DFT results

At the G0W0 from r²SCAN level, Mo2 Se1 Te3 (space group P2₁/m) shows a theoretical difference between the direct and fundamental G0W0 band gaps without excitonic effects of 0.18 eV. According to r2SCAN, the (01-12) surface of Nb4Ru (space group R-3m) has a surface energy γ of 2.62 J/m^2. According to r²SCAN+U, Cu3Mo2O9 (space group Pnma) has a net magnetization of 0.00 μ_B/atom. According to r2SCAN, the (100) face of Cu2 O5 Rh1 (space group C2/c) has a non-dissociative H₂ adsorption energy with the r2SCAN functional of -0.09 eV. According to r2SCAN, the (001) face of N3 Zr4 (space group C2/m) has a surface energy γ of 2.05 J/m^2. At the DD-r²SCANH with spin-orbit coupling level, Li1 O8 Sb3 (space group P2₁/c) shows a theoretical band-gap energy of 4.21 eV. According to HSE06, Al2 Ca3 P4 (space group C2/c) (carriers: electrons) has a HSE06 conduction-band effective mass in the light-mass direction of 0.51 m_0, a HSE06 conduction-band effective mass in the heavy-mass direction of 1.47 m_0, an assured HSE06 electron DOS effective mass of 1.01 m_0, a HSE06 conduction-band complexity factor of 1.4, an assured HSE06 conduction-band complexity factor of 1.4 and a min[E_CB2(k) − E_CB1(k)] for k near the CBM (HSE06) of 0.17 eV. At the r²SCAN+rVV10 level, the (001) face of K2 O5 Ti2 (space group C2/m) shows a surface energy γ of 0.47 J/m^2. At the r2SCAN level, Ir5 Mo3 (space group Amm2) shows a modulus of rigidity (G) of 202 GPa and an E of 508 GPa. According to r²SCAN+rVV10, the (101̄0) face of Al3 Nb2 Pt1 (space group P6₃/mmc) has a work function of 4.08 eV. At the HSE06 level, Ag1 Al3 As2 Te2 (space group C2) shows a theoretical E_g^dir of 1.82 eV. At the RPBE level, the (0001) face of Ga1 Nb2 Ni3 (space group P6₃/mmc) shows a ΔE_H (RPBE) of -0.458 eV, a CO adsorption energy using the revised PBE functional of Hammer, Hansen and Nørskov of -1.60 eV and a H adsorption energy minus CO adsorption energy (RPBE) of 1.14 eV. According to r²SCAN+rVV10, FeIr4 (space group I4/m) has a maximum local magnetic moment of 3.17 μB, a net magnetization of 0.00 T, a magnitude of the spin polarization at the Fermi level of 0.00 % and an energy change from FM to the most stable non-FM ordering of -27 meV per magnetic atom. At the band alignment (HSE06, as a correction to r²SCAN) level, the (010) face of O3 Sn1 Zr1 (space group Pbam) shows a barrier height for electron injection from GaAs (HSE06) of 1.99 eV, a valence-band discontinuity ΔE_v seen by holes from GaAs (HSE06 hybrid functional) of -0.15 eV and a HSE06 limiting barrier height from GaAs at the most stable surface of -0.15 eV. According to r2SCAN, the (103) face of Ge7 Mg16 P32 Sn8 Zr1 (space group I4̄) (remark: may be polar) has a surface energy γ of 0.89 J/m^2. According to r2SCAN, Al5 Co1 Fe4 (space group P4/mmm) has a maximum local magnetic moment of 2.18 μB, a net magnetization of 0.00 T, a magnitude of the spin polarization at the Fermi level of 0.00 % and an energy change from FM to the most stable non-FM ordering of -51 meV per magnetic atom.